{"formula": "tungsten silicide", "sg": "I4/mmm", "case": "point defect B_i, B at its preferred site, with 4 Si and 4 W in its coordination shell", "xc": "r2SCAN meta-GGA", "Bader charge on B [e]": -2.17, "Bader atomic volume of boron [Å3]": 11.7}
{"formula": "carborundum", "sg": "F-43m", "case": "B_Si at the ISF on the (111) plane, charge state -1", "xc": "r²SCAN (VASP)", "Bader charge of B at the site nearest the fault plane [e]": 1.8, "closest boron–carbon contact at the position nearest the plane of the fault [Å]": 1.768, "off-site shift Δr(B) at the site closest to the fault [Å]": 0.01, "Bader charge on B in the bulk-like region far from the fault [e]": 1.8, "minimum B–C distance far from the fault plane [Å]": 1.768, "distance of the B atom from its ideal site in the bulk-like region far from the fault [Å]": 0.00}
{"formula": "amorphous SiO2 with 4.1 OH groups/nm²", "case": "B atom (in BCl; bonded to Cl, and to 2 O of the surface) of the adsorbed product of the step O-H* + O-BCl2* → (O)2BCl* + HCl (earlier: BCl3 binds at O-H and loses Cl as HCl), surface concentration Γ = 0.69 nm⁻²", "xc": "r²SCAN on r²SCAN+rVV10 geometries", "remark": "one small patch, and a learned potential made the glass; the surface is metastable, as it has a lower form; the product may have lower forms", "Bader charge on B in the ground state [e]": 2.31, "B Bader charge (core-hole state, incl. hole charge) [e]": 1.72, "change in adsorbate Bader electron population from the ground state to the core-hole state (overestimates electron transfer)": 0.80}
{"formula": "OH- and H-passivated Si(100)-2×1 (one of each per dimer, OH lining one side of the row and H the other)", "case": "B atom (bonded to 3 H, and to O of the surface) of intact adsorbed BH3, surface concentration Γ = 0.85 nm⁻²", "xc": "r²SCAN on r²SCAN+rVV10 geometries", "Bader charge on B in the ground state [e]": 1.88, "B Bader charge (core-hole state, incl. hole charge) [e]": 0.22, "change in adsorbate Bader electron population from the ground state to the core-hole state (overestimates electron transfer)": 0.37}
{"formula": "gallium mononitride", "case": "B_Ga-V_N associate, charge +3, atom: B with 3 N at 1.52 to 1.53 Å, part of the defect", "xc": "r2SCAN meta-GGA", "ground-state Bader charge of B [e]": 2.18}
{"formula": "bare, unpassivated (-111) surface of the monoclinic polymorph of HfO2", "case": "B atom (bonded to 4 H and B; one of 2 alike) of intact adsorbed B2H6, surface concentration Γ = 0.76 nm⁻²", "xc": "r²SCAN on r²SCAN+rVV10 geometries", "remark": "at best metastable, as a reacted form is lower", "Bader charge on B in the ground state [e]": 1.81, "B Bader charge (core-hole state, incl. hole charge) [e]": -0.09, "change in adsorbate Bader electron population from the ground state to the core-hole state (overestimates electron transfer)": 0.17, "spread of the B 1s initial-state shifts across like atoms (highest minus lowest) [eV]": 0.09}
{"formula": "gaseous trimethoxyborane (B(OMe)3)", "case": "B atom (bonded to 3 O), free molecule", "xc": "r²SCAN on r²SCAN+rVV10 geometries", "Bader charge on B in the ground state [e]": 2.35, "B Bader charge (core-hole state, incl. hole charge) [e]": 2.08}
{"formula": "an extra B atom in amorphous MoN", "case": "in one cell, at the most stable site, with nearby atoms N 1.42, N 1.44, N 1.48, Mo 2.41, Mo 2.55, Mo 2.66 Å away", "xc": "r2SCAN meta-GGA", "remark": "a learned potential made the glass", "Bader charge on B [e]": 2.17, "estimated boron partial volume v_B [Å3]": 6.3, "max. host atom displacement (N moves most) [Å]": 0.85}